DFT results

gaseous COS (name: carbonyl sulfide) was studied in ωB97X-D3(BJ), where its C-O internuclear distance equals 1.152 Å, its C-S internuclear distance equals 1.560 Å and its O–C–S angle equals 180 deg.
Within ωB97X-D3(BJ), gaseous C(OH)⁺ (singlet, cation of: hydroxocarbon) is found to have a C-O internuclear distance of 1.155 Å.
the product-complex minimum on the gas-phase potential energy surface for CH3CH2OH + Si(OCH3)(OSiH3)3 → Si(OH)(OSiH3)3 + CH3CH2OCH3 (singlet; second reactant: a molecular model of a methoxy group; surface modeled: silica) was studied in ωB97X-D3(BJ), where its separation of the carbon and oxygen atoms between which the reaction forms a bond equals 1.42 Å and its carbon-oxygen bond order from Mayer analysis for the bond that the reaction forms equals 0.91.
gaseous ClCO⁻ (singlet, in loosely held pieces, anion of: chloroformyl radical) was studied in ωB97X-D3(BJ), where its C-O internuclear distance equals 1.131 Å, its C-Cl internuclear distance equals 3.057 Å and its Cl–C–O angle equals 100 deg.